Simulation summary

crystal & system & theory & remark & energy of adsorption (negative = exothermic) [eV] \\
\hline
adsorbed AlH(CH$_{3}$)$_{2}$ on Al$_{3}$Sc(111) (mixed Al/Sc termination, CH$_{3}$ precoverage 8.6 nm⁻²) & in-plane cell area 1.16 nm² & RPBE//rev-vdW-DF2 & the same calculation in rev-vdW-DF2 missed its lab check on clean surfaces & 0.03 \\